Task: estimate the r²SCAN result for molybdenum at the coincidence-lattice interface of rhodium (111) with the (0001) face of β-phase Si3N4 (most stable site, one solute atom per 1.56 nm², matched at 25:3 surface cells, rotated by 30°, Si3N4 strained by 2% and 2%) (remark: an idealized interface, with no sites tried inside the Si3N4).
Answer: smallest Mo-Rh spacing around the Mo solute 2.57 Å, Bader charge of the molybdenum solute 1.10 e, on-site moment of the Mo solute by Hirshfeld population analysis 0.00 μB and site volume of the Mo solute from Voronoi tessellation 13.5 Å³

Q: What does RPBE give for interstitial boron at the Σ = 11 (113)[1-10] symmetrical tilt grain boundary in fluorite-type CoSi2 (one solute atom per 0.94 nm²) (remark: not checked against measurements)?
A: The lowest segregation energy relative to an interstitial site in bulk CoSi2 (negative = favored) is -1.48 eV.

Task: estimate the CCSD(T)//ωB97X-D3(BJ) result for the electron-attachment-induced fragmentation of vapor-phase AlFI into AlI⁻ and neutral F (remark: not checked against measurements).
Answer: thermodynamic energy threshold E_thr at 0 K 4.23 eV

Q: What does RPBE give for Al at the Σ5 (001) twist grain boundary in fcc Ir (1.35 solute atoms per nm²) (remark: the same calculation in r2SCAN missed its lab check)?
A: The strongest-binding-site segregation energy, relative to the most stable site in bulk Ir (negative if bound) is -0.21 eV.

Task: estimate the HSE result for an interstitial Fe atom in 4H-SiC in P6_3mc (4H polytype, charge 0, spin 1, about C3v symmetry, nucleus: Si with 4 C at 1.84 to 1.88 Å, 3.67 Å from the atom with the most spin) (remark: the isotropic part lacks core polarization).
Answer: smallest-magnitude principal value of the ²⁹Si hyperfine tensor 7.79 MHz, median-magnitude eigenvalue of A(²⁹Si) 8.04 MHz and ²⁹Si A-tensor eigenvalue of greatest magnitude 8.04 MHz

Task: estimate the transition-state theory on ωB97M-V//r²SCAN+rVV10 result for the reaction O-H* + Ge2H6 → O-GeH2(GeH3)* + H2 on methylated a-SiO2 representing SiOCH, with surface densities of 2.8 nm⁻² for Si-CH3 and 1.4 nm⁻² for OH (1.45 nm² cell, gas at 10 Pa) (remark: r2SCAN+rVV10 missed its lab check on sticking probabilities; one patch of a glass that a learned potential made; the slab may have a lower form).
Answer: log10 of the net turnover frequency in s⁻¹ at 150 °C, neglecting competing reactions -19.4, log10 of the net turnover frequency in s⁻¹ at 250 °C, neglecting competing reactions -15.7, log10 of the net turnover frequency in s⁻¹ at 350 °C, neglecting competing reactions -13.1 and log10 of the net turnover frequency in s⁻¹ at 450 °C, neglecting competing reactions -11.2

Task: estimate the transition-state theory on rev-vdW-DF2//r²SCAN+rVV10 result for the reaction OH* + AcOH → OAc* + H2O (AcOH = acetic acid) on amorphous HfO2 with 6.7 OH per nm² (1.19 nm² cell, gas at 10 Pa) (remark: this method missed its lab check on sticking probabilities; one patch of a glass that a learned potential made; with estimated vibrations).
Answer: log10 of the net turnover frequency in s⁻¹ at 150 °C, neglecting competing reactions 4.5, log10 of the net turnover frequency in s⁻¹ at 250 °C, neglecting competing reactions 4.5, log10 of the net turnover frequency in s⁻¹ at 350 °C, neglecting competing reactions 4.4 and log10 of the net turnover frequency in s⁻¹ at 450 °C, neglecting competing reactions 4.4

Task: estimate the DD-RSH-CAM result for an interstitial Ag atom in wurtzite GaN.
Answer: d_min(Ag–N), q = +1 2.07 Å

Q: What does PBEsol ΔSCF on r²SCAN+rVV10 geometries give for an O atom (bonded to 3 Ru of the surface; accepting an H bond from O) of reacted O3 (split into H2O2 (with H2 from the slab, on Ru) and O (on Ru)) on Ru(0001) with one fcc-bound H atom per top-layer Ru atom (coverage 0.99 per nm²) (remark: other products may be lower)?
A: The binding energy of the O 1s photoemission line (zero at the Fermi level, calibrated using one measured line) is 530.20 eV.

Q: What does LAK on r²SCAN geometries give for an O atom (bonded to 1 In and 2 Zn; to 1 In and 3 Zn without the defect; 3.92 Å from the defect) at an O vacancy (charge +2; the missing O was bonded to 2 In, 1 Ga and 1 Zn; nearest metals In at 1.9 Å, Zn at 2.0 Å, Ga at 2.4 Å, In at 2.6 Å and Zn at 3.2 Å) in amorphous In-Ga-Zn oxide (In:Ga:Zn = 1:1:4) (remark: such values missed their lab check; a learned potential made the glass)?
A: The ¹⁷O quadrupolar coupling constant C_Q is 4.57 MHz.

Q: What does r²SCAN-D4/SMD//B3LYP-D4 give for the aqueous cleavage of the Si-H bond of Si(OSiH3)2(SiH3)-H (a cluster model of silicon's native oxide) by HF2⁻ (3 further explicit waters, etchant at 1 mol/L, associative path) (remark: this method missed its lab check)?
A: The relative Gibbs energy of the post-reaction complex (25 °C, separated reactants as zero) is -95.8 kJ mol⁻¹.

Task: estimate the optB88-vdW on rev-vdW-DF2 geometries result for an ordered monolayer of the carboxylic acid C7H6O2 (R-COOH → RCOO* + ½ H2, R = phenyl) on bare Cu(111) surface (3.64 molecules per nm², 1 per cell) (remark: not checked against measurements).
Answer: reaction energy per molecule relative to the uncoated surface and gas-phase molecules (negative = favorable) -1.09 eV

Q: What does r²SCAN+rVV10 give for layered hexagonal AlN (layers constrained to be planar) doped with 6.25% Zn on the cation sublattice and charge-compensated by 2.08% vacancies on the N sublattice (stress-free, one quasi-random Al45Zn3N47 cell)?
A: The effective CN of Al is 4.6, the average bond length of Al is 1.941 Å, the effective CN of Zn is 4.2, the average bond length of Zn is 2.036 Å, the effective CN of N is 4.6 and the average bond length of N is 1.945 Å.

Q: What does B2GP-PLYP-D3(BJ)//ωB97X-D3(BJ) give for the gas-phase dissociative ionization e⁻ + CHBrI2 → CHI2 + Br⁺ + 2 e⁻ (remark: this method's mean absolute error is over its lab check's limit)?
A: The thermodynamic energy threshold E_thr at 0 K is 14.15 eV.

Q: What does ωB97M-V//PBE0-D3(BJ) give for the gas-phase reaction GeH3(NCO) → GeH2 + HNCO (remark: not checked against measurements)?
A: The enthalpy change of the reaction at 298 K is 177.2 kJ mol⁻¹, the Gibbs energy change on reaction at 298 K and 1 bar is 135 kJ mol⁻¹, the Gibbs energy change on reaction at 500 K and 1 bar is 105 kJ mol⁻¹ and the Gibbs energy change on reaction at 700 K and 1 bar is 75 kJ mol⁻¹.

Q: What does HSE06-D3(BJ)//r²SCAN+rVV10 with a ωB97M-V cluster correction give for the reaction N-H* + SiH2(NHtBu)2 → N-SiH(NHtBu)2* + H2 (first ligand exchange) on β-Si3N4(0001) functionalized with 6.0 NH2 and 6.0 NH per square nanometer (1.50 nm² cell) (remark: r2SCAN+rVV10 missed its lab check on barriers; a higher saddle may lie on the way)?
A: The intrinsic activation energy (adsorbed state to transition state) is 1.47 eV, the transition-state energy relative to the separated reactants is 0.80 eV, the reverse activation barrier Ea,r with respect to the adsorbed products is 2.06 eV and the largest energy rise from any state to any later state along the reaction coordinate, including product desorption is 1.47 eV.

Task: estimate the r²SCAN result for oxygen trapped by the aluminum vacancy in tetragonal CuAl2 in I4/mcm (O next to 3 Al).
Answer: minimum O-Al distance 1.81 Å, distance from O to the nearest occupied ideal Al lattice site 1.69 Å and shortest O–V_Al distance 2.0 Å

Task: estimate the LDA result for wurtzite Al0.75Sc0.25N with B on 8.33% of the cation sites ((0001) film at 0% biaxial strain, one quasi-random Al32Sc12B4N48 cell, single domain) (remark: the same calculation in r2SCAN+rVV10 missed its lab check).
Answer: effective piezoelectric coefficient d33,f of a clamped film along the film normal 11.30 pm/V

Q: What does r²SCAN-D4//PBE0-D3(BJ) give for the gas-phase reaction Mg(NEt2)2 → Mg(NEt2) + NEt2 (remark: not checked against measurements)?
A: The bond dissociation enthalpy at 298 K is 271.3 kJ mol⁻¹.

Task: estimate the GGA-PBEsol result for tetragonal (P42/nmc) ZrO2 co-doped with Y on 12.5% and Ge on 6.25% of the cation sites, with compensating vacancies on 3.12% of the O sites (stress-free, one quasi-random Zr26Y4Ge2O62 cell) (remark: not checked against measurements).
Answer: one third of the trace of the optical dielectric tensor 5.32

Task: estimate the LDA result for GaN, layered hexagonal, buckling suppressed by constraint, Gd dopant on 16.7% of cation sites (clamped to the wurtzite phase's (0001) plane at 0% biaxial strain, one quasi-random Ga40Gd8N48 cell) (remark: not checked against measurements).
Answer: lattice parameter a 3.262 Å and unit-cell edge c 5.129 Å

Task: estimate the r²SCAN + spin-orbit coupling result for Ta2N in P-31m (r2SCAN structure).
Answer: Sharvin conductance per unit area through the (0001) plane 0.625 ×10¹⁵ S/m², Sharvin conductance per unit area through the (10-10) plane 0.351 ×10¹⁵ S/m², Sharvin conductance per unit area through the (11-20) plane 0.363 ×10¹⁵ S/m² and Sharvin conductance per unit area through the (10-11) plane 0.487 ×10¹⁵ S/m²

Task: estimate the r²SCAN+rVV10 on rev-vdW-DF2 geometries result for an ordered monolayer of the phosphonic acid C7H9O3P (R-PO(OH)2 → RPO3H* + H*, R = benzyl, H* on a surface anion) on bare wurtzite ZnO(10-10) (2.98 molecules per nm², 1 per cell) (remark: not checked against measurements).
Answer: reaction energy per molecule relative to the uncoated surface and gas-phase molecules (negative = favorable) -3.98 eV

Task: estimate the r²SCAN+rVV10//rev-vdW-DF2 result for SiOC(CH3)(CHC(CH3)(O)) on the Si-terminated PtSi(011) surface (b < a < c) (remark: the same calculation in rev-vdW-DF2 missed its lab check).
Answer: formation energy relative to CH4(g), H2O(g), SiH4(g) and H2(g) 3.45 eV

Q: What does LDA on r²SCAN+rVV10 geometries give for a vacancy on the O sublattice at the 180° ferroelectric domain wall on (100) in polar orthorhombic (Pca2₁) ZrO2 (with the tetragonal pattern reversed and the polar layers in register, charge +2, defect at (0.25, 0.75, 0.25) of the non-polar parent's cell, 3-fold O site, one defect per 51 Å² of wall) (remark: not checked against measurements; the wall slides freely from some places; the wall is held partway through a step, so it depends on the defects' spacing; uncorrected for its images' field, which can attract the wall)?
A: The defect-to-DW binding energy (positive means attraction) is 0.956 eV.

Q: What does harmonic transition-state theory on optB88-vdW//rev-vdW-DF2 give for the elementary step MoN(CO)2* + * → Mo(CO)2* + N* on Mo(110) (remark: the same calculation in rev-vdW-DF2 missed its lab check on barriers)?
A: The log10 kf(200 °C) in s⁻¹ is 4.9, the log10 kf(300 °C) in s⁻¹ is 6.3, the log10 kf(400 °C) in s⁻¹ is 7.2 and the log10 of the backward rate constant in site⁻¹ s⁻¹ at 300 °C and unit coverages is 8.2.

Q: What does r²SCAN give for an O atom (bonded to 4 In; 3.68 Å from the defect) at interstitial H (charge +1; as a hydroxyl; nearest metals In at 2.5 Å, In at 2.5 Å, In at 2.6 Å, In at 2.7 Å and In at 2.8 Å) in amorphous-phase In2O3 (remark: not checked against measurements; a learned potential made the glass; without the cell's charged background, about 0.2 eV higher per unit of positive charge; with the core hole its sign may differ)?
A: The initial-state chemical shift of the O 1s binding energy from its mean in the defect-free film is -0.18 eV and the initial-state O 1s core-level binding energy shift relative to the same atom in the defect-free structure is 0.10 eV.

Task: estimate the rev-vdW-DF2 result for the β-Mo2N(001) surface reaction MoO(OH)Cl2(ad) + H(ad) → MoOCl2(ad) + H2O(ad) (Mo/N termination) (remark: this method missed its lab check).
Answer: reaction barrier referenced to the separately adsorbed reactants 2.05 eV

Q: What does r²SCAN give for an In atom (bonded to 6 O; 3.54 Å from the defect) at interstitial H (charge -1; as H on metal; nearest metals Ga at 1.6 Å, Ga at 2.0 Å, Ga at 2.8 Å, In at 3.2 Å and In at 3.2 Å) in non-crystalline In-Ga oxide of metal composition In:Ga = 1:1 (remark: not checked against measurements; a learned potential made the glass; usually not the lowest form at this charge; without the cell's charged background, about 0.2 eV higher per unit of positive charge; with the core hole its sign may differ)?
A: The initial-state chemical shift of the In 1s binding energy from its mean in the defect-free film is 0.24 eV and the initial-state In 1s core-level binding energy shift relative to the same atom in the defect-free structure is -0.02 eV.

Q: What does transition-state theory with Eckart tunneling on ωB97M-V//ωB97X-D3(BJ) give for the gas-phase abstraction Ru(PhEt)(chd) + H → Ru(cyclo[C(CH2CH2)CHCHCHCHCH])(chd) + H2 (PhEt: ethylbenzene, chd: 1,3-cyclohexadiene) (remark: not checked against measurements)?
A: The log10(k∞/cm³ molecule⁻¹ s⁻¹) at 100 °C is -16.3, the log10(k∞/cm³ molecule⁻¹ s⁻¹) at 200 °C is -15.2, the log10(k∞/cm³ molecule⁻¹ s⁻¹) at 300 °C is -14.4 and the log10(k∞/cm³ molecule⁻¹ s⁻¹) at 400 °C is -13.8.

Q: What does r²SCAN ΔSCF on r²SCAN+rVV10 geometries give for a C atom (bonded to 3 H and C; one of 3 alike) of intact adsorbed InEt3 on amorphous InGaZnO4 with 6.9 OH per nm² (coverage 0.86 per nm²) (remark: its lab check passed, but had no case like this; one small patch, and a learned potential made the glass; the surface is metastable, as it has a lower form)?
A: The binding energy Eb of the carbon 1s level with respect to the vacuum level of the surface without adsorbates (calibrated to one measured line) is 289.21 eV.

Task: estimate the LAK on r²SCAN geometries result for an In atom (bonded to 6 O at 2.11 to 2.36 Å) in amorphous indium gallium zinc oxide with an atomic ratio of In:Ga:Zn = 4:2:3 (defect-free, quenched sample 1) (remark: such values missed their lab check, which had only other elements; a learned potential made the glass).
Answer: ¹¹⁵In NMR quadrupolar coupling parameter C_Q -210 MHz